Within r2SCAN, D023-ZrGa$_3$ (#139) is found to have a ΔH$_f$ of -0.52 eV/atom.
Within r2SCAN, Np$_3$Sn$_5$Si$_2$ (#65) is found to have a calculated energy gap of 0.00 eV.